Calculated properties

Al3Co4Ti2 (P-3m1), Sn_{Al} (14-fold site), 1/12 substitution by hybrid DFT (HSE06) -> density of states within about 0.4 eV of the Fermi level 0.220 states/eV per atom, spin polarisation near the Fermi level 68.44 %, net spin moment of the cell 21 μB, largest spin moment on one atom 1.744 μB
Ag2BaY (P4/mmm), (110) surface plane, 5.3 Å thick by DFT (PBEsol) -> density of states within about 0.2 eV of the Fermi level 1.089 states/eV per atom
SSeSnZn, Br_{Se} in a sheet, dopant: Br, 11.1% by HISS (remark: doubtful) -> net spin moment of the cell 1 μB
CrRu2 (Pnma), (100) surface plane, 7.7 Å thick by r²SCAN+rVV10 -> density of states within about 0.2 eV of the Fermi level 1.076 states/eV per atom
MgNiO3 (R-3) by DFT (PBEsol) -> lattice constant a 4.892 Å, lattice constant c 13.47 Å
FeO6RuSr2 (C2/m), Va_{Fe}⁰, calculated in a cell of 40 atoms by M08-SO -> net spin moment of the cell 24 μB, largest spin moment on one atom 4.343 μB
S5SnSr4 (I4/m) by SCAN -> median energy of the optical transitions 4.966 eV
Ir3Rh (Pm-3m), (111) surface plane, 4.4 Å thick by DFT (r2SCAN) (remark: doubtful) -> density of states within about 0.2 eV of the Fermi level 1.258 states/eV per atom
Pd3S2Te (R32) by DFT (r2SCAN) -> density of states within about 0.4 eV of the Fermi level 0.553 states/eV per atom
La3LuO9Y2 (P3m1), Va_{O}⁰ (next to 6 La), 45-atom cell, μ_i = μ_i(pure element) by SevenNet-l3i5 (machine-learned potential) -> formation energy 6.7 eV
Pt6TiV (P4/mmm), Ta_{V}, 1/4 substitution by DFT (r2SCAN) -> density of states within about 0.4 eV of the Fermi level 0.540 states/eV per atom, spin polarisation near the Fermi level 40.41 %, net spin moment of the cell 5.616 μB, largest spin moment on one atom 1.925 μB
ordered Mg0.4Cd0.2Zn0.4Se (I-4m2) by r²SCAN-L (remark: doubtful: it includes the strain energy of another functional's geometry) -> formation energy -1.0 eV per atom
Cu2HfSSe2 (P-1) by DD-r²SCANH+SOC -> theoretical widest gap near the Fermi level 1.316 eV, theoretical gap between filled and empty levels 1.316 eV
CdGeSe4Tl2 (I-42m), (001) surface plane, 16.7 Å thick by DFT (r2SCAN) (remark: doubtful) -> work function 5.4 eV
ILi2O6Y (R-3) by DFT (LDA) (remark: doubtful) -> hole mass (harmonic mean over directions) 2.773 m_e
Li2O3Si (Cmc2_1), (110) surface plane, 14.0 Å thick by WC -> theoretical smallest direct gap 4.466 eV